Calculated properties

Mg3HgSe2Te2 (space group P3m1, #156)
functional: AM05
hole eff. mass (directional harmonic avg.): 0.224 m_0

LuAgSeTe (space group R-3m, #166)
functional: rMS-RPBEl
hole eff. mass (directional harmonic avg.): 0.694 m_0

Rb2AuBr (space group P4/mmm, #123)
functional: BEEF-vdW
hole eff. mass (directional harmonic avg.): 0.528 m_0
Hill-averaged shear modulus G_H: 7.42 GPa
polycrystalline Young's modulus (Hill): 18.56 GPa
C11: 26.37 GPa
C12: 5.12 GPa

Be3Zn3Se5Te (space group P3m1, #156)
functional: DFT-PBEsol
hole eff. mass (directional harmonic avg.): 0.303 m_0
Hill-averaged shear modulus G_H: 34.06 GPa
polycrystalline Young's modulus (Hill): 87.29 GPa
C11: 111.0 GPa
C12: 43.88 GPa

CsNa2BiBr6 (space group R3, #146)
functional: DFT-r2SCAN
hole eff. mass (directional harmonic avg.): 2.828 m_0

BiSbIn2S6 (space group Pm, #6)
functional: MGGAC
remark: doubtful
hole eff. mass (directional harmonic avg.): 0.968 m_0

ScAgSSe (space group R3m, #160)
functional: DFT-r2SCAN
hole eff. mass (directional harmonic avg.): 0.427 m_0

Cd2Mg2ZnSe5 (space group R3m, #160)
functional: mBEEF
hole eff. mass (directional harmonic avg.): 0.470 m_0

Cd3SbClI2 (space group Pm, #6)
functional: EV93
hole eff. mass (directional harmonic avg.): 0.290 m_0

RbCN (space group Pmmn)
functional: DFT-PBEsol
hole eff. mass (directional harmonic avg.): 3.282 m_0
Hill-averaged shear modulus G_H: 4.34 GPa
polycrystalline Young's modulus (Hill): 11.88 GPa
polycrystalline Poisson's ratio ν (Hill average): 0.369
aggregate compressional wave velocity V_P: 2.943 km/s

LiScSeTe (space group P3m1, #156)
functional: DFT-PBEsol
hole eff. mass (directional harmonic avg.): 0.282 m_0
C11: 76.91 GPa
C12: 26.99 GPa
C13: 24.35 GPa
C33: 63.83 GPa

AlNbO4 (space group Cmmm, #65)
functional: SCAN+rVV10
hole eff. mass (directional harmonic avg.): 1.617 m_0

SrCa2Se3 (space group P-3m1, #164)
functional: DFT-r2SCAN
hole eff. mass (directional harmonic avg.): 0.442 m_0

Sr2Lu2AgAuS6 (space group Amm2, #38)
functional: r2SCAN+D4
hole eff. mass (directional harmonic avg.): 0.656 m_0

Mg3CdSSeTe2 (space group Cm, #8)
functional: DFT-HSE06
remark: doubtful
hole eff. mass (directional harmonic avg.): 0.512 m_0

RbCuAg2TeSe (space group Cm, #8)
functional: DFT-r2SCAN
hole eff. mass (directional harmonic avg.): 0.555 m_0
highest Γ-point phonon frequency of the simulation cell: 294.4 cm-1
formation energy referenced to the P3m1 phases of RbCu3TeSe and RbAg3TeSe: -5.685 meV per atom

ZnIn2SnO6 (space group R3, #146)
functional: LDA (VWN)
hole eff. mass (directional harmonic avg.): 1.915 m_0

Ag3InAl2Se6 (space group I-4, #82)
functional: DFT-PBEsol
hole eff. mass (directional harmonic avg.): 0.250 m_0

MgHg4S5 (space group I-4m2, #119)
functional: r2SCAN+D3(BJ)
hole eff. mass (directional harmonic avg.): 0.178 m_0

Cs4BeSb2 (space group R-3m, #166)
functional: DFT-r2SCAN
hole eff. mass (directional harmonic avg.): 1.406 m_0

LuTaO4 (space group Cmc21, #36)
functional: HLE16
remark: doubtful
hole eff. mass (directional harmonic avg.): 2.639 m_0

BaTeI (space group Immm)
functional: TPSS
hole eff. mass (directional harmonic avg.): 1.333 m_0

PbCd3SeTe3 (space group Pmm2, #25)
functional: DFT-PBEsol
remark: doubtful
hole eff. mass (directional harmonic avg.): 0.850 m_0

Ag3VSSe3 (space group R3m)
functional: DFT-PBEsol
hole eff. mass (directional harmonic avg.): 0.599 m_0
Hill-averaged shear modulus G_H: 10.57 GPa
polycrystalline Young's modulus (Hill): 28.03 GPa
C11: 38.22 GPa
C12: 17.18 GPa